In vacancy near the interface of Al2O3 on cation-terminated In0.5Ga0.5As(001), 0.3 Å into the In0.5Ga0.5As from interface 2, the lower cation-terminated (001) face of In0.5Ga0.5As against Al2O3, at a site bonded to 2 As + 3 O by TASK (remark: one site in one model; the defect moves or rebonds away from this site; includes a wider rearrangement of the stack; not converged with the cell's size; the same calculation in HSE06 missed its lab check) -> defect transition level (+1/-1) above EV of In0.5Ga0.5As 0.21 eV
interstitial H near the pseudomorphic In0.5Ga0.5As/InP(001) interface, 3.4 Å into the InP from interface 1, bonded to 1 P at charge +1, bonded to 1 In at charge -1 by DFT-HSE06 (remark: one site in one model; one charge is only metastable; its depth differs with its charge; this method missed its lab check) -> defect transition level (+1/0) above EV of In0.5Ga0.5As 1.14 eV, thermodynamic transition level (+1/0), energy below the conduction band edge of In0.5Ga0.5As -0.62 eV, defect transition level (+1/0) above EV of InP 1.60 eV, thermodynamic transition level (+1/0), energy below the conduction band edge of InP -0.28 eV, defect transition level (+1/-1) above EV of In0.5Ga0.5As 0.84 eV, thermodynamic transition level (+1/-1), energy below the conduction band edge of In0.5Ga0.5As -0.32 eV